DFT results

- rocksalt ZnS in Fm-3m: DD-RSH-CAM with spin-orbit coupling theoretical band gap 1.08 eV [experimental value: ZnS (phase not stated): band gap 3.67 eV (bulk)]
- orthorhombic NaCsCO<sub>3</sub> in C222<sub>1</sub>: r²SCAN volume 17.3 Å³/atom
- Rb2RaH4 in I-42d: PBEsol volume 21.5 Å³/atom
- trigonal WZn<sub>3</sub>Cl<sub>12</sub> in P-31m, (0001) surface: DD-RSH-CAM, with the vacuum from r2SCAN+rVV10 ionisation energy by DD-RSH-CAM 9.32 eV, electron affinity by DD-RSH-CAM 5.49 eV
- hexagonal NbInS<sub>2</sub> in P-6m2: PBE magnetic moment 0.00 μB/atom
- NbCo2Ni in Ama2: r²SCAN magnetic moment 0.00 μB/atom
- cubic pyrochlore Sc<sub>2</sub>Ge<sub>2</sub>O<sub>7</sub>: r²SCAN magnetic moment 0.00 μB/atom
- cubic BiPtLi<sub>2</sub> in F-43m, (111) surface: r2SCAN+rVV10 surface energy 0.72 J/m2
- rhombohedral PaRaN<sub>2</sub> in R-3m, (10-14) surface: r²SCAN surface energy 0.66 J/m2
- tetragonal CrTb<sub>2</sub>N<sub>2</sub>S<sub>2</sub> in I4/mmm: r²SCAN formation energy -1.73 eV/atom
- monoclinic AlInMgO<sub>4</sub> in C2/m: r2SCAN+U, scaled to measurement energy of Mn⁴⁺'s ²E line from r2SCAN+U 1.93 eV
- tetragonal Th<sub>2</sub>BiN<sub>2</sub> in I4/mmm, (001) surface: r2SCAN+rVV10 surface energy 1.15 J/m2